Calculated properties

r2SCAN gives rhombohedral Al₃B₂P₃As₂ (R3m, #160) a reciprocal of the direction-averaged inverse hole effective mass of 0.350 mₑ. r2SCAN gives hexagonal SiO₂ (P6₃22, #182) (-3% uniaxial deformation along [1-100], cell otherwise fixed) (remark: doubtful) a reciprocal of the direction-averaged inverse hole effective mass of 1.960 mₑ. r2SCAN gives rhombohedral In₃GaAl₃As₇ (R3m, #160) an E_form of -0.48 eV atom⁻¹. r2SCAN gives Y2Sc2O (P4/mmm) an E_form of -1.25 eV atom⁻¹.